Relaxed structures from a DFT study of Ni substituting for Si at the (131) twin boundary in C54 TiSi2

They can include metastable forms and reference structures, such as a clean host or a free molecule. Learned potentials proposed many of the starting structures, and made any amorphous part.

A periodic cell (NiSi95Ti48), relaxed in r2SCAN with the first 24 atoms held:
144
Lattice="6.2638 7.4844 0 -3.5063 7.4844 0 0 0 27.4326" pbc="T T T"
Ti 1.402 2.964 0.413
Si 0.336 5.353 0.404
Si -0.906 8.06 0.448
Si 3.979 8.061 0.448
Ti 2.78 10.448 0.413
Si 1.715 12.837 0.404
Si 0.205 0.773 0.925
Si 1.583 8.257 0.925
Ti -2.142 5.871 0.962
Ti 2.743 5.87 0.962
Si -1.057 3.393 1.124
Si 0.322 10.877 1.124
Si 1.327 4.375 25.55
Ti 0.109 6.912 25.626
Ti 4.994 6.912 25.626
Si 2.706 11.86 25.55
Si -0.995 9.371 25.68
Si 3.89 9.371 25.68
Si -2.344 6.435 25.895
Si 2.541 6.435 25.895
Si 0.037 1.687 26.008
Si 1.417 9.171 26.008
Ti -1.098 4.062 26.09
Ti 0.281 11.545 26.09
Ti 0.256 6.974 2.624
Ti 5.14 6.973 2.623
Si 1.455 4.502 2.732
Si -0.92 9.432 2.668
Si 3.965 9.431 2.667
Si 2.835 11.986 2.732
Ti 0.153 2.377 3.227
Si -0.991 4.834 3.224
Si 3.892 4.833 3.228
Ti 1.532 9.861 3.23
Si -2.192 7.367 3.288
Si 2.693 7.369 3.292
Ti 2.613 3.522 4.992
Si 1.438 5.998 4.965
Si 0.285 8.524 5.012
Si 5.168 8.524 5.007
Ti 3.991 11.005 4.985
Si 2.816 13.48 4.961
Ti -1.006 6.389 5.531
Ti 3.879 6.391 5.535
Si -2.161 8.858 5.494
Si 2.723 8.863 5.505
Si 0.17 3.908 5.561
Si 1.552 11.393 5.567
Si -1.099 2.503 7.209
Si 0.289 9.995 7.219
Si -2.261 5.045 7.289
Si 2.625 5.047 7.296
Ti -3.426 7.52 7.252
Ti 1.46 7.519 7.257
Ti 1.346 2.901 7.804
Si 0.18 5.392 7.792
Si -0.987 7.91 7.849
Ti 2.727 10.392 7.832
Si 1.558 12.878 7.798
Si 3.9 7.913 7.865
Si 0.066 1.553 9.536
Ti -1.09 4.034 9.511
Si -2.257 6.512 9.51
Si 2.629 6.528 9.53
Ti 0.289 11.547 9.537
Si 1.452 9.038 9.563
Si -0.995 9.422 10.042
Si 1.354 4.44 10.119
Si 3.894 9.391 10.098
Si 2.744 11.911 10.127
Ti 0.176 6.907 10.16
Ti 5.074 6.904 10.166
Si 0.057 3.07 11.771
Ti -2.176 8.051 11.81
Si 1.458 10.591 11.8
Si -1.132 5.569 11.933
Si 3.826 5.577 11.931
Ti 2.687 8.038 11.913
Si 0.253 8.563 12.213
Si 1.305 5.804 12.264
Si 5.167 8.484 12.298
Ti 2.484 3.441 12.385
Ti 3.871 10.888 12.403
Si 2.735 13.316 12.373
Si 0.919 2.025 14.016
Ni 2.786 5.936 14.027
Ti -0.055 4.48 14.115
Si -1.415 6.917 14.117
Si 2.367 9.493 14.113
Ti 1.404 11.889 14.118
Si 0.881 6.793 14.734
Ti -0.082 9.093 14.71
Si 2.383 14.131 14.742
Ti 4.79 9.016 14.757
Si 2.383 3.889 14.897
Si 3.808 11.505 14.874
Si 3.709 5.611 16.258
Si -0.115 2.96 16.445
Si -1.234 5.534 16.366
Ti -2.432 7.976 16.354
Ti 2.456 7.986 16.354
Si 1.271 10.451 16.453
Ti 1.227 5.127 16.883
Si 0.016 7.615 17.044
Si 4.907 7.583 17.041
Si -1.164 10.105 16.984
Si 3.711 10.107 16.979
Ti 2.584 12.567 16.965
Si -0.066 1.492 18.689
Ti -1.245 3.954 18.707
Si -2.417 6.434 18.734
Si 2.479 6.446 18.698
Si 1.312 8.976 18.695
Ti 0.141 11.457 18.684
Si 0.039 6.101 19.215
Si 4.919 6.109 19.236
Si 1.206 3.588 19.275
Ti -1.13 8.571 19.277
Ti 3.756 8.579 19.269
Si 2.575 11.062 19.296
Si 2.49 4.979 20.923
Si 3.864 12.465 20.932
Ti 1.309 7.45 20.973
Ti 6.196 7.452 20.985
Si 0.146 9.927 21.016
Si 5.03 9.928 21.018
Si 1.215 2.1 21.518
Ti 0.049 4.586 21.549
Si 2.593 9.581 21.524
Si -1.129 7.059 21.587
Si 3.754 7.057 21.585
Ti 1.425 12.065 21.556
Ti 2.494 3.458 23.241
Si 0.148 8.46 23.243
Si 5.032 8.457 23.248
Ti 3.873 10.939 23.245
Si 1.342 5.944 23.273
Si 2.723 13.426 23.277
Si 0.05 3.07 23.839
Si -1.087 5.584 23.776
Si 3.796 5.588 23.774
Si 1.427 10.554 23.84
Ti -2.287 8.084 23.867
Ti 2.597 8.082 23.869

A slab (NiSi95Ti48), relaxed in r2SCAN with the first 24 atoms held:
144
Lattice="6.2638 7.4844 0 -3.5063 7.4844 0 0 0 38.73" pbc="T T F"
Si 1.315 4.378 17.936
Si 2.694 11.862 17.936
Ti 0.093 6.913 18.009
Ti 4.978 6.913 18.009
Si -1.007 9.375 18.069
Si 3.877 9.375 18.069
Si -2.359 6.437 18.291
Si 2.526 6.437 18.291
Si 0.026 1.689 18.4
Si 1.405 9.173 18.4
Ti -1.11 4.064 18.481
Ti 0.269 11.548 18.481
Ti 1.395 2.971 20.236
Si 0.334 5.364 20.227
Ti 2.774 10.455 20.236
Si 1.713 12.848 20.227
Si -0.907 8.068 20.274
Si 3.978 8.069 20.274
Si 0.205 0.783 20.758
Ti -2.143 5.876 20.789
Ti 2.742 5.876 20.789
Si 1.584 8.267 20.758
Si -1.062 3.403 20.951
Si 0.317 10.887 20.951
Si 1.093 1.935 6.495
Ti -0.033 4.475 6.538
Si -1.267 6.989 6.534
Si 3.618 6.989 6.533
Si 2.472 9.42 6.495
Ti 1.345 11.96 6.538
Si 1.173 6.691 7.026
Si 2.552 14.175 7.026
Si 2.395 4.011 7.104
Ti 0.054 9.141 7.095
Ti 4.938 9.141 7.096
Si 3.774 11.495 7.105
Si -1.223 5.548 8.695
Si 3.662 5.548 8.695
Si -0.026 2.968 8.813
Ti -2.409 7.975 8.791
Ti 2.476 7.975 8.791
Si 1.352 10.452 8.813
Ti 1.216 5.13 9.306
Si -1.107 10.134 9.293
Si 3.777 10.134 9.293
Ti 2.595 12.614 9.306
Si 0.038 7.598 9.369
Si 4.923 7.598 9.369
Si -0.063 1.495 11.052
Ti -1.227 3.973 11.074
Si -2.403 6.454 11.095
Si 2.482 6.454 11.095
Si 1.316 8.979 11.052
Ti 0.152 11.457 11.074
Si 0.042 6.115 11.611
Si 4.927 6.115 11.611
Ti -1.122 8.591 11.649
Ti 3.763 8.591 11.649
Si 1.215 3.588 11.653
Si 2.594 11.073 11.653
Si 2.49 4.987 13.308
Si 3.869 12.472 13.308
Ti 1.314 7.462 13.361
Ti 6.199 7.462 13.361
Si 0.15 9.935 13.394
Si 5.035 9.935 13.394
Si 1.216 2.11 13.899
Ti 0.051 4.591 13.93
Si 2.595 9.594 13.899
Ti 1.43 12.075 13.931
Si -1.127 7.067 13.966
Si 3.758 7.067 13.966
Ti 2.49 3.461 15.626
Si 0.143 8.467 15.632
Si 5.028 8.467 15.632
Ti 3.869 10.945 15.626
Si 1.339 5.949 15.658
Si 2.718 13.433 15.657
Si 0.044 3.076 16.224
Si -1.095 5.59 16.16
Si 3.79 5.59 16.16
Si 1.423 10.56 16.224
Ti -2.293 8.087 16.256
Ti 2.592 8.087 16.256
Ti 0.248 6.983 22.456
Ti 5.133 6.984 22.454
Si -0.929 9.443 22.499
Si 3.955 9.442 22.498
Si 1.448 4.512 22.566
Si 2.826 11.995 22.563
Ti 0.141 2.383 23.061
Si -1.003 4.84 23.062
Si 3.884 4.842 23.062
Si -2.201 7.375 23.122
Si 2.685 7.377 23.126
Ti 1.521 9.866 23.063
Ti 2.597 3.524 24.817
Si 1.423 5.989 24.792
Si 0.264 8.528 24.842
Si 5.152 8.532 24.848
Ti 3.975 11.01 24.824
Si 2.799 13.481 24.798
Si -2.182 8.866 25.335
Si 2.706 8.863 25.342
Si 0.157 3.91 25.418
Ti -1.022 6.387 25.372
Ti 3.864 6.391 25.377
Si 1.532 11.392 25.409
Si -1.119 2.519 27.075
Si -2.294 5.048 27.128
Si 2.594 5.048 27.122
Ti -3.461 7.521 27.08
Ti 1.429 7.523 27.087
Si 0.261 10.001 27.06
Si 0.146 5.381 27.634
Si 1.527 12.872 27.645
Ti 1.327 2.915 27.67
Si -1.02 7.928 27.663
Si 3.873 7.923 27.704
Ti 2.705 10.389 27.668
Si 0.033 1.553 29.374
Si 2.602 6.534 29.379
Si -2.284 6.574 29.376
Si 1.418 9.055 29.421
Ti 0.28 11.525 29.441
Ti -1.095 4.084 29.48
Ti 0.156 6.926 29.887
Ti 5.031 6.896 29.948
Si -1.043 9.366 29.888
Si 1.373 4.495 30.038
Si 3.904 9.375 29.97
Si 2.732 11.986 30
Si 1.581 10.488 31.525
Ti 2.464 8.05 31.65
Si -1.19 5.732 31.74
Si 3.508 5.66 31.729
Ti -2.418 8.15 31.683
Si 0.195 3.419 31.895
Ni 1.138 5.657 32.166
Ti -0.817 10.676 32.154
Ti 3.959 10.878 32.169
Si 2.649 13.318 32.194
Si -0.008 7.81 32.411
Si 4.865 7.976 32.382

A slab (NiSi95Ti48), relaxed in r2SCAN with the first 24 atoms held:
144
Lattice="6.2638 7.4844 0 -3.5063 7.4844 0 0 0 38.73" pbc="T T F"
Si 1.315 4.378 17.936
Si 2.694 11.862 17.936
Ti 0.093 6.913 18.009
Ti 4.978 6.913 18.009
Si -1.007 9.375 18.069
Si 3.877 9.375 18.069
Si -2.359 6.437 18.291
Si 2.526 6.437 18.291
Si 0.026 1.689 18.4
Si 1.405 9.173 18.4
Ti -1.11 4.064 18.481
Ti 0.269 11.548 18.481
Ti 1.395 2.971 20.236
Si 0.334 5.364 20.227
Ti 2.774 10.455 20.236
Si 1.713 12.848 20.227
Si -0.907 8.068 20.274
Si 3.978 8.069 20.274
Si 0.205 0.783 20.758
Ti -2.143 5.876 20.789
Ti 2.742 5.876 20.789
Si 1.584 8.267 20.758
Si -1.062 3.403 20.951
Si 0.317 10.887 20.951
Si 2.323 8.99 6.271
Si 0.919 1.597 6.414
Si -1.304 7.026 6.548
Ti 0.086 4.433 6.573
Si 3.777 6.961 6.603
Ti 1.414 11.848 6.637
Ni 2.599 14.374 6.84
Si 1.227 6.767 6.905
Si 3.868 12.341 6.872
Ti 4.75 9.326 7.026
Ti -0.042 9.162 7.103
Si 2.487 4.072 7.195
Si 3.674 5.534 8.743
Si -0.064 2.964 8.799
Si -1.171 5.527 8.845
Ti -2.377 7.993 8.832
Ti 2.488 7.987 8.811
Si 1.357 10.433 8.834
Si 4.953 7.586 9.19
Ti 1.231 5.135 9.299
Si -1.127 10.154 9.316
Ti 2.605 12.615 9.283
Si 0.06 7.613 9.364
Si 3.765 10.108 9.368
Si -0.063 1.503 11.02
Ti -1.226 3.977 11.079
Si -2.408 6.451 11.104
Si 2.489 6.452 11.099
Si 1.323 8.983 11.068
Ti 0.159 11.458 11.089
Si 0.045 6.115 11.624
Si 4.926 6.12 11.595
Ti -1.121 8.591 11.64
Ti 3.767 8.59 11.637
Si 1.215 3.576 11.665
Si 2.597 11.069 11.653
Si 2.491 4.99 13.312
Si 3.871 12.476 13.311
Ti 1.316 7.457 13.37
Ti 6.198 7.46 13.354
Si 0.152 9.931 13.399
Si 5.034 9.936 13.39
Si 1.217 2.11 13.893
Ti 0.052 4.593 13.934
Si 2.598 9.592 13.899
Ti 1.431 12.075 13.927
Si -1.13 7.07 13.966
Si 3.761 7.071 13.958
Ti 2.49 3.46 15.627
Si 0.143 8.467 15.633
Si 5.028 8.466 15.63
Ti 3.869 10.945 15.625
Si 1.34 5.948 15.661
Si 2.716 13.433 15.657
Si 0.045 3.073 16.223
Si -1.095 5.592 16.16
Si 3.789 5.59 16.159
Si 1.424 10.56 16.223
Ti -2.293 8.087 16.256
Ti 2.592 8.087 16.255
Ti 0.246 6.984 22.455
Ti 5.131 6.984 22.455
Si -0.931 9.443 22.499
Si 3.954 9.443 22.499
Si 1.446 4.512 22.565
Si 2.824 11.997 22.565
Ti 0.141 2.383 23.061
Si -1.003 4.841 23.062
Si 3.882 4.841 23.062
Si -2.203 7.376 23.123
Si 2.682 7.376 23.123
Ti 1.52 9.868 23.061
Ti 2.593 3.526 24.824
Si 1.42 5.994 24.792
Si 0.265 8.53 24.842
Si 5.149 8.53 24.842
Ti 3.971 11.01 24.824
Si 2.799 13.478 24.792
Si -2.181 8.864 25.34
Si 2.704 8.864 25.34
Si 0.152 3.91 25.412
Ti -1.022 6.393 25.377
Ti 3.863 6.393 25.377
Si 1.531 11.394 25.412
Si -1.117 2.518 27.073
Si -2.294 5.047 27.125
Si 2.591 5.047 27.125
Ti -3.458 7.523 27.083
Ti 1.427 7.523 27.082
Si 0.262 10.002 27.073
Si 0.147 5.389 27.643
Si 1.526 12.873 27.643
Ti 1.327 2.906 27.66
Si -1.018 7.915 27.689
Si 3.867 7.915 27.689
Ti 2.706 10.39 27.66
Si 0.064 1.584 29.442
Ti -1.117 4.066 29.436
Si -2.296 6.534 29.371
Si 2.588 6.534 29.371
Si 1.443 9.068 29.442
Ti 0.261 11.55 29.436
Ti 0.143 6.908 29.941
Ti 5.028 6.908 29.941
Si -0.981 9.385 29.921
Si 3.904 9.385 29.921
Si 1.33 4.484 30.04
Si 2.709 11.968 30.04
Si 0.063 2.947 31.633
Ti -2.281 8.081 31.646
Ti 2.604 8.081 31.646
Si 1.442 10.431 31.633
Si -1.16 5.635 31.719
Si 3.725 5.635 31.719
Ti 2.52 3.412 32.199
Si 1.282 5.927 32.206
Si 0.139 8.349 32.239
Si 5.023 8.349 32.239
Ti 3.899 10.896 32.199
Si 2.661 13.412 32.206

A slab (NiSi95Ti48), relaxed in r2SCAN with the first 24 atoms held:
144
Lattice="6.2638 7.4844 0 -3.5063 7.4844 0 0 0 38.73" pbc="T T F"
Si 1.315 4.378 17.936
Si 2.694 11.862 17.936
Ti 0.093 6.913 18.009
Ti 4.978 6.913 18.009
Si -1.007 9.375 18.069
Si 3.877 9.375 18.069
Si -2.359 6.437 18.291
Si 2.526 6.437 18.291
Si 0.026 1.689 18.4
Si 1.405 9.173 18.4
Ti -1.11 4.064 18.481
Ti 0.269 11.548 18.481
Ti 1.395 2.971 20.236
Si 0.334 5.364 20.227
Ti 2.774 10.455 20.236
Si 1.713 12.848 20.227
Si -0.907 8.068 20.274
Si 3.978 8.069 20.274
Si 0.205 0.783 20.758
Ti -2.143 5.876 20.789
Ti 2.742 5.876 20.789
Si 1.584 8.267 20.758
Si -1.062 3.403 20.951
Si 0.317 10.887 20.951
Si 1.092 1.936 6.495
Ti -0.034 4.476 6.538
Si -1.267 6.989 6.533
Si 3.617 6.989 6.533
Si 2.471 9.42 6.495
Ti 1.345 11.96 6.538
Si 1.173 6.692 7.026
Si 2.551 14.176 7.026
Si 2.394 4.011 7.105
Ti 0.053 9.142 7.096
Ti 4.938 9.142 7.096
Si 3.773 11.496 7.105
Si -1.223 5.549 8.695
Si 3.662 5.549 8.695
Si -0.027 2.968 8.813
Ti -2.409 7.976 8.791
Ti 2.476 7.976 8.791
Si 1.352 10.452 8.813
Ti 1.215 5.13 9.306
Si -1.108 10.135 9.293
Si 3.777 10.135 9.293
Ti 2.594 12.614 9.306
Si 0.037 7.598 9.369
Si 4.922 7.598 9.369
Si -0.063 1.495 11.052
Ti -1.227 3.973 11.074
Si -2.404 6.454 11.096
Si 2.481 6.454 11.095
Si 1.316 8.979 11.052
Ti 0.151 11.457 11.074
Si 0.042 6.115 11.611
Si 4.927 6.115 11.611
Ti -1.122 8.591 11.649
Ti 3.763 8.591 11.649
Si 1.215 3.588 11.653
Si 2.594 11.073 11.653
Si 2.49 4.987 13.308
Si 3.868 12.472 13.308
Ti 1.314 7.462 13.361
Ti 6.199 7.462 13.361
Si 0.15 9.935 13.394
Si 5.034 9.936 13.394
Si 1.216 2.11 13.899
Ti 0.05 4.591 13.93
Si 2.595 9.594 13.899
Ti 1.429 12.076 13.931
Si -1.128 7.067 13.966
Si 3.757 7.067 13.966
Ti 2.49 3.461 15.626
Si 0.143 8.468 15.631
Si 5.027 8.467 15.632
Ti 3.869 10.945 15.626
Si 1.339 5.949 15.657
Si 2.717 13.433 15.657
Si 0.044 3.076 16.224
Si -1.095 5.59 16.16
Si 3.79 5.59 16.16
Si 1.422 10.56 16.224
Ti -2.293 8.087 16.256
Ti 2.592 8.088 16.256
Ti 0.245 6.983 22.451
Ti 5.131 6.984 22.458
Si -0.931 9.441 22.497
Si 3.955 9.442 22.499
Si 1.446 4.509 22.562
Si 2.824 11.995 22.564
Ti 0.14 2.384 23.064
Si -1.004 4.84 23.063
Si 3.884 4.84 23.061
Si -2.202 7.375 23.125
Si 2.682 7.376 23.121
Ti 1.52 9.865 23.058
Ti 2.594 3.521 24.818
Si 1.419 5.993 24.789
Si 0.268 8.522 24.837
Si 5.151 8.533 24.85
Ti 3.971 11.013 24.829
Si 2.799 13.48 24.794
Si -2.179 8.86 25.337
Si 2.702 8.866 25.345
Si 0.153 3.91 25.412
Ti -1.025 6.386 25.376
Ti 3.861 6.393 25.365
Si 1.526 11.397 25.411
Si 0.259 9.986 27.047
Si -1.12 2.517 27.086
Si 2.585 5.042 27.112
Si -2.291 5.064 27.146
Ti -3.452 7.53 27.088
Ti 1.438 7.515 27.096
Si 0.149 5.376 27.638
Si 1.528 12.895 27.632
Ti 1.333 2.902 27.651
Si -1.014 7.904 27.696
Si 3.876 7.921 27.694
Ti 2.696 10.393 27.666
Si 2.61 6.513 29.34
Ti -1.116 4.06 29.447
Si -2.311 6.54 29.398
Si 1.441 9.024 29.41
Ti 0.245 11.545 29.36
Si 0.053 1.613 29.457
Si -0.961 9.397 29.925
Si 1.347 4.496 30.047
Ti 0.136 6.89 29.957
Ti 5.045 6.914 30.016
Si 3.854 9.391 29.982
Si 2.693 11.876 29.954
Ni 1.501 10.225 31.423
Ti -2.254 8.162 31.636
Si 0.028 2.993 31.682
Si -1.247 5.619 31.71
Ti 2.643 7.833 31.669
Si 1.027 12.45 31.757
Ti 2.563 3.428 32.162
Si 0.213 8.478 32.176
Si 5.009 8.457 32.221
Ti 3.752 10.873 32.179
Si 1.053 5.841 32.272
Si 2.826 13.688 32.547
